First-principles data

| Compound | Symmetry | System | Method | Result |
|---|---|---|---|---|
| hexagonal LaRhP | P-6m2, No. 187 | - | r²SCAN | lattice constant a 4.127 Å; lattice constant c 4.215 Å; density 7.287 g/cm³; mean distance to the nearest neighbour 2.649 Å |
| hexagonal PtIr<sub>2</sub>Cu<sub>3</sub> | P-6m2, No. 187 | +0.75% biaxial strain parallel to (0001) | r²SCAN | lattice constant a 2.694 Å; lattice constant c 12.84 Å; density 15.84 g/cm³; mean distance to the nearest neighbour 2.638 Å; shortest distance from Pt to its first shell of neighbours 2.672 Å; longest distance from Pt to its first shell of neighbours 2.694 Å |